monoclinic In₈TeSSe₆ (Cm), neutral Se vacancy defect (site 2 of 6), supercell size: 32 atoms, reference: pure elements by PBE+D3(BJ) → defect formation energy 2.40 eV
monoclinic Li₃Ga₂AlO₆(010) slab (C2/m), 4.3 Å thick layer by PBE+D3(BJ) → electron affinity 3.18 eV